MnNiSe2S2 (space group Cm, no. 8) by r2SCAN+rVV10 (remark: doubtful: it includes the strain energy of another functional's geometry) → energy of mixing from MnNiS4 and MnNiSe4 in the C2/m structure 3.719 meV/atom
MnNiSe3S (space group Cm, no. 8) by GAM (remark: doubtful: it includes the strain energy of another functional's geometry) → energy of mixing from MnNiS4 and MnNiSe4 in the C2/m structure -13.69 meV/atom